{"formula": "SrInBr2Cl", "sg": "P21/m", "xc": "r2SCAN+rVV10", "volume [Å³ per atom]": 33.0}